DFT results

Crystal  Symmetry  Theory  Remark  Result
MgZr2Ir3  P4/mmm  r2SCAN  -  density of states at the Fermi level with spin-orbit coupling 0.52 per eV per atom; E_coh with spin-orbit coupling 6.12 eV per atom
Ti3In5  Pmmm  r2SCAN  -  elastic constant C11 143 GPa; elastic constant C12 62.1 GPa; elastic constant C13 56.5 GPa; elastic constant C22 139 GPa; elastic constant C23 54.0 GPa; elastic constant C33 137 GPa
Ca3ZnGe3  C2/m  r2SCAN  -  interband imaginary permittivity ε″ at 3 eV 19; interband imaginary permittivity ε″ at 5 eV 6.2
Ag2Au9Sn  P4/mmm  r2SCAN  -  Ag 4d contribution to N(E_F) in states per eV per Ag atom 0.043; Au 5d contribution to N(E_F) in states per eV per Au atom 0.11; Sn 5s contribution to N(E_F) in states per eV per Sn atom 0.15; Sn 5p contribution to N(E_F) in states per eV per Sn atom 0.62
MnRh6Al5  Cmmm  r2SCAN  -  Mn magnetic moment 3.93 μB
LaGdS3  Pnma  HSE06  -  computed minimum direct band gap 1.64 eV
Pd2Cu5Zn  Pbam  r2SCAN  -  optical reflectivity R at 450 nm 57 %; optical reflectivity R at 550 nm 65 %; optical reflectivity R at 633 nm 71 %; optical reflectivity R at 650 nm 71 %
AcNiRuO6  P312  r2SCAN+U  -  enthalpy of formation -1.83 eV per atom
PuH2Cl  R-3m  r2SCAN+rVV10  -  hole effective mass m_h* in the (001) plane 6.4 mₑ
Sr2ScIr4Ge3  P-4m2  r2SCAN  -  density of states at the Fermi level with spin-orbit coupling 0.44 per eV per atom
Dy2Fe14Al3  R-3m  r2SCAN  4f levels left out  computed bandgap 0.00 eV
Sr2NiPt  Amm2  r2SCAN  -  reflectance dip wavelength 530 nm; reflectance at the local minimum of the reflection spectrum 41 %